Computed values

Formula & Symmetry & Case & Functional & Remark & Result \\
\hline
TeF2 + O⁻ channel of DEA to gaseous TeOF2 & - & - & r²SCAN-D4//ωB97X-D3(BJ) & not checked against measurements & thermochemical threshold energy at 0 K 3.10 eV \\
free-standing GaSe monolayer with an Cl adatom & - & - & HSE06 & such values missed their lab check & transition level above valence band (+1/0) 1.35 eV; transition level below conduction band (+1/0) 1.50 eV; transition level relative to the vacuum level (+1/0) -4.96 eV; transition level above valence band (0/-1) 1.62 eV; transition level below conduction band (0/-1) 1.22 eV; transition level relative to the vacuum level (0/-1) -4.69 eV \\
coherently strained Ta film on clean W-terminated WC(0001) & - & 2 monolayers & r²SCAN+rVV10 & - & work function 5.12 eV; shortest distance from the first layer to substrate W 2.80 Å; Bader charge per atom of the first layer 0.29 e; magnitude of the top layer's Hirshfeld spin moment per atom 0.00 μB; top layer's d-band centre relative to the Fermi level 1.21 eV \\
Mo & Im-3m & Ir on Mo's site at the coherent twin boundary on (112) & r²SCAN & not checked against measurements & segregation energy (on the site nearest the fault plane, negative if bound) -0.582 eV; segregation energy (on the lowest site near the fault, negative if bound) -0.589 eV \\
unsupported (100) nanosheet of 6 cation layers taken from the θ polymorph of Al2O3 (C2/m) & - & Miller indices referred to a 11.8 × 2.9 × 5.6 Å cell, 2×1 surface cell, 1 NH3 adsorbed per 33 Å² cell on each surface & r²SCAN+rVV10 & not checked against measurements & mean cation Bader charge in cation layer 1 (counted from the surface, mean of both faces) 2.50 e; mean cation Bader charge in cation layer 2 (counted from the surface, mean of both faces) 2.51 e; mean cation Bader charge in cation layer 3 (counted from the surface, mean of both faces) 2.51 e \\
the gas-phase dissociative ionization e⁻ + SiHFBr → SiHBr + F⁺ + 2 e⁻ & - & - & B2GP-PLYP-D3(BJ)//ωB97X-D3(BJ) & not checked against measurements & thermochemical threshold energy at 0 K 22.48 eV \\
ligand redistribution BBr3(g) + AlH3(g) → BHBr2(g) + AlH2Br(g) & - & - & PW6B95-D3(BJ)//ωB97X-D3(BJ) & not checked against measurements & transition-state enthalpy at 298 K (relative to the separated reactants, singlet path, step 2 of 2) -115.9 kJ/mol \\
H elimination from adsorbed cyclo[C(CH2CH3)CH2CH2CH2CH2] to adsorbed cyclo[C(CH2CH3)CH2CH2CH2CH] plus adsorbed H on the Si-terminated NiSi2(111) surface & - & - & rev-vdW-DF2 & this method missed its lab check & activation barrier from the adsorbed reactant 1.47 eV \\